First-principles data

formula  case  functional  quadrupole coupling constant C_Q(²⁷Al) [MHz]  integrated spin magnetization in the atom's Voronoi volume [electrons]
w-AlN  molybdenum substituting for aluminum (Mo_Al), charge +1, spin 1, about C3v symmetry, nucleus: Al with 4 N at 1.87 to 1.91 Å, 3.18 Å from the atom with the most spin, mean of 6 alike  r2SCAN on HSE06 geometries  3.51  0.010